TaN (P-62m), dissolved Be, rich limits set by the pure elements or spontaneous vacancies, ignoring other compounds by RPBE on r2SCAN geometries (remark: the same calculation in r2SCAN missed its lab check; may not be converged with the cell's size; this route is in doubt) → Q (V_Ta mechanism, equilibrium, Ta-rich, from the most stable site) 6.07 eV, activation energy for Ta-vacancy-mediated diffusion at equilibrium under N-rich conditions, referenced to the most stable site 4.10 eV
TaC (tantalum carbide) (Fm-3m), dissolved Cd, rich limits set by the pure elements or spontaneous vacancies, ignoring other compounds by PBEsol on r2SCAN geometries (remark: the same calculation in r2SCAN missed its lab check; this route is in doubt) → Q (V_Ta mechanism, equilibrium, Ta-rich, from the most stable site) 8.65 eV, activation energy for Ta-vacancy-mediated diffusion at equilibrium under C-rich conditions, referenced to the most stable site 8.22 eV
Ta2C (tantalum hemicarbide) (P-3m1), dissolved Pd, rich limits set by the pure elements or spontaneous vacancies, ignoring other compounds by PBEsol on r2SCAN geometries (remark: the same calculation in r2SCAN missed its lab check) → Q (V_Ta mechanism, equilibrium, Ta-rich, from the most stable site) 7.87 eV, activation energy for Ta-vacancy-mediated diffusion at equilibrium under C-rich conditions, referenced to the most stable site 6.87 eV
Ta2N (P-31m), dissolved Ga, rich limits set by the pure elements or spontaneous vacancies, ignoring other compounds by DFT-r2SCAN (remark: this method missed its lab check) → Q (V_Ta mechanism, equilibrium, Ta-rich, from the most stable site) 5.74 eV, activation energy for Ta-vacancy-mediated diffusion at equilibrium under N-rich conditions, referenced to the most stable site 4.20 eV